(112̄0) AlScO₃ surface (space group #161), film thickness 10.2 Å | PBE | surface energy per unit area 1.43 J/m2
(112̄0) RuMo surface (space group #187), film thickness 9.7 Å | PBEsol (remark: doubtful: it includes the strain energy of another functional's geometry) | surface energy per unit area 3.09 J/m2
(001) CoB surface (space group #62), film thickness 5.8 Å | PBEsol | surface energy per unit area 3.55 J/m2
(110) B2 AlNi surface, film thickness 6.1 Å | r2SCAN (remark: doubtful: it includes the strain energy of another functional's geometry) | surface energy per unit area 1.83 J/m2
Ti3NbAl2C2 (space group P3m1), (11-20) surface, 4.6 Å film | PET-OMat-S (machine-learned potential) | surface energy per unit area 2.37 J/m2
(110) beta-ThCl₄ surface, film thickness 17.9 Å | r2SCAN+rVV10 (remark: doubtful: it includes the strain energy of another functional's geometry) | surface energy per unit area 0.43 J/m2
(010) GaIn₂As₂Sb surface (space group #44), film thickness 6.4 Å | r2SCAN+D3(BJ) (remark: doubtful: it includes the strain energy of another functional's geometry) | surface energy per unit area 0.74 J/m2
(010) GaCuSSe surface (space group #9), film thickness 11.7 Å | LDA (remark: doubtful: it includes the strain energy of another functional's geometry) | surface energy per unit area 0.57 J/m2
W3MoSi8 (space group Immm), (010) surface, 3.9 Å film | PET-MAD-S 1.6 (machine-learned potential) | surface energy per unit area 2.07 J/m2
(110) CaH₂ surface (space group #225), film thickness 22.8 Å | WC (remark: doubtful: it includes the strain energy of another functional's geometry) | surface energy per unit area 0.63 J/m2
(110) ordered Hf₀.₅Ti₀.₅GeSi surface (space group #22), film thickness 8.6 Å | MACE-MPA-0 (machine-learned potential) | surface energy per unit area 1.82 J/m2
PdNiSi2 (space group Pmc21), (010) surface, 5.8 Å film | PBEsol | surface energy per unit area 2.01 J/m2
hawleyite (CdS), (110) surface plane, film thickness 6.3 Å | PBEsol (remark: doubtful: it includes the strain energy of another functional's geometry) | surface energy per unit area 0.46 J/m2
(100) GaIn₂Sb₃ surface (space group #119), film thickness 9.2 Å | MACE-MPA-0 (machine-learned potential) | surface energy per unit area 0.39 J/m2
(100) Ga₆P₃Sb₂As surface (space group #5), film thickness 6.1 Å | r2SCAN+SOC (remark: doubtful: it includes the strain energy of another functional's geometry) | surface energy per unit area 0.67 J/m2
(001) Cs₃HF₂ surface (space group #71), film thickness 12.8 Å | SevenNet-l3i5 (machine-learned potential) | surface energy per unit area 0.22 J/m2